Simulation summary

When Hg32Be6RuSbSe40 in P2 is calculated with r²SCAN+rVV10, the magnetic moment is 0.0 μB per atom.
When As2BaBe2 in I4/mmm is calculated with r²SCAN+rVV10, the magnetic moment is 0.0 μB per atom.
When La4N4OY in Cm is calculated with r²SCAN+rVV10, the magnetic moment is 0.0 μB per atom.
When Ac2GaN3 in Pnma is calculated with r²SCAN+rVV10, the magnetic moment is 0.0 μB per atom.
When corundum-type In2O3 in R-3c is calculated with r²SCAN+rVV10, the magnetic moment is 0.0 μB per atom.
We ran r²SCAN+U on Ba4Fe4MoO4(SO4)7 in P1 (remark: the magnetic order is undecided) and found that its magnetic moment is 0.0 μB per atom.
We ran DFT-r2SCAN on Ga2NiSe4 in P-3m1 and found that its magnetic moment is 0.0 μB per atom.
When V4Ga2C3 in P63/mmc is calculated with DFT-r2SCAN, the magnetic moment is 0.0 μB per atom.
When F32LiPa4Tl11 in P1 is calculated with PBE0, the magnetic moment is 0.0 μB per atom.
We ran DFT-PBEsol on O4RbTe2Ti5 in P4/mmm and found that its magnetic moment is 0.0 μB per atom.
We ran DFT-PBEsol on Mo3NiGe4 in R3 and found that its magnetic moment is 0.0 μB per atom.
When H4O12Rh5S4Se4Y8 in P2/m is calculated with r²SCAN+D4 (remark: the magnetic order is undecided), the magnetic moment is 0.0 μB per atom.
When alphaII-O5PV is calculated with r²SCAN+rVV10, the magnetic moment is 0.0 μB per atom.
When As2SnZn in P-4m2 is calculated with r²SCAN+rVV10, the magnetic moment is 0.0 μB per atom.
When Zn3GaO4 in I-42m is calculated with DFT-r2SCAN, the magnetic moment is 0.0 μB per atom.
We ran r²SCAN+rVV10 on BiYZr in I4/mmm and found that its magnetic moment is 0.0 μB per atom.
We ran DFT-PBEsol on CsNaO in P213 and found that its magnetic moment is 0.0 μB per atom.
When SnS in Im-3 is calculated with r²SCAN+rVV10, the magnetic moment is 0.0 μB per atom.
When AuN4PdRe2 in Pmma is calculated with DFT-r2SCAN, the magnetic moment is 0.0 μB per atom.
We ran DFT-r2SCAN on BBe8Cl3F16 in P2 and found that its magnetic moment is 0.0 μB per atom.
When AuRuTa2 in P4/mmm is calculated with DFT-r2SCAN, the magnetic moment is 0.0 μB per atom.
We ran DFT-HSE06 on Ba4Ge5Si3O20 in P1 and found that its magnetic moment is 0.0 μB per atom.
When AsMgNTh in P4/nmm is calculated with DFT-r2SCAN, the magnetic moment is 0.0 μB per atom.
We ran DFT-r2SCAN on AlIn2Pd5 in Pbam and found that its magnetic moment is 0.0 μB per atom.